First-principles data

[ωB97M-V//ωB97X-D3(BJ)] gaseous MoO2I⁺, cation of: iododioxomolybdenum: ground-state multiplicity = 1
[ωB97M-V//ωB97X-D3(BJ)] gaseous MoMeCl⁻, anion of: chloro(methyl)molybdenum: ground-state multiplicity = 6
[ωB97M-V//ωB97X-D3(BJ)] gaseous V(NH2), name: amidovanadium: ground-state multiplicity = 5
[ωB97M-V//ωB97X-D3(BJ)] gaseous MnO3⁻, anion of: manganese trioxide: ground-state multiplicity = 1
[ωB97M-V//PBE0-D3(BJ)] gaseous [CuBr]2: spin multiplicity of the ground state = 1
[ωB97M-V//ωB97X-D3(BJ)] gaseous IrHCl, name: chlorohydridoiridium: ground-state multiplicity = 2
[ωB97M-V//ωB97X-D3(BJ)] gaseous HfF2(NH3)⁻, in loosely held pieces, anion of: amminedifluorohafnium: ground-state multiplicity = 2
[ωB97M-V//ωB97X-D3(BJ)] gaseous Al(Me-amd), name: (N,N'-dimethylacetamidinato)aluminium: ground-state multiplicity = 1